Simulation summary

LDA predicts that SnGeSi10 in Cm has a mean electron effective mass of 0.25 electron masses. LDA predicts that rhombohedral B2CSe in R3m (remark: doubtful) has a mean electron effective mass of 0.50 electron masses.